Calculated properties

DFT (r2SCAN) predicts that the (221) surface plane of L12 Fe3Ge has a work function of 4.30 eV. strained cells' levels (r2SCAN, without spin-orbit coupling) gives Tl3Ni4InO14 (R-3m, rhombohedral) (temperature: 900, bands: hse06, carriers: electrons, doping: 19) an electrons' deformation potential of 3.1 eV. DFT (r2SCAN) predicts that Ni3GaO7 (P-1, triclinic) has a volume of 10.1 Å³/atom. r2SCAN+U, quasi-harmonic to first order gives MgTiTeO6 (P42nm) a mean linear thermal expansion at 300 K by r2SCAN+U of 5.4 10⁻⁶/K, a mean linear thermal expansion from 300 to 1000 K by r2SCAN+U of 7.1 10⁻⁶/K, a mean Grüneisen parameter at 300 K by r2SCAN+U of 1.05 and a thermal pressure coefficient at 300 K by r2SCAN+U of 2.88 MPa/K. G0W0@r2SCAN predicts that L12 TiPd3 has a lifetime of electrons at 2 eV by G0W0 of 1.9 fs, an inelastic mean free path of electrons at 2 eV by G0W0 of 1.4 nm, an inelastic mean free path of electrons at 5 eV by G0W0 of 1.2 nm, a lifetime of holes at 2 eV by G0W0 of 16.4 fs and an inelastic mean free path of holes at 2 eV by G0W0 of 6.3 nm. r2SCAN+U+rVV10 gives VOF (P2_1/m, monoclinic) a largest atomic moment of 1.57 μB, a magnetisation of 0.78 T and a lead of parallel spins over the best other order of 3 meV per magnetic atom. DFT (r2SCAN) predicts that GaO (Pbca) has a shear modulus of 49 GPa and a Young's modulus of 124 GPa. strained cells' stresses (r2SCAN) predicts that orthorhombic FeSi2 has a longitudinal modulus, as AMSET was given it of 394 GPa. DFT (r2SCAN) gives W6O15N (Pmma, orthorhombic) (remark: the magnetic order is undecided) a magnetic moment of 0.03 μB/atom. r2SCAN+rVV10 gives Li5Mg2Cu4Ge4 (F-43m, cubic) a formation energy of -0.27 eV/atom. DFT (r2SCAN) predicts that Ge3O3N2 (Cmc2_1, orthorhombic) has a bulk modulus of 68 GPa. DFT (r2SCAN) predicts that ReMn2CuSi5 (Imm2, orthorhombic) has a formation energy of -0.22 eV/atom. DFT (r2SCAN) predicts that SnTaS2 (R-3m, rhombohedral) has a shear modulus of 26 GPa and a Young's modulus of 70 GPa. vdW-DF3-opt2 gives NbTeSe4 (P21/c) a magnetic moment of 0.00 μB/atom. r2SCAN+rVV10 gives Zn3InPS3 (R3m) (temperature: 300) a lattice thermal conductivity along c at 300 K by the Boltzmann equation in r2SCAN of 18.74 W/(m K). r2SCAN+D4 predicts that GeNbOI2Cl2F (P1) has a calculated least direct gap of 0.54 eV.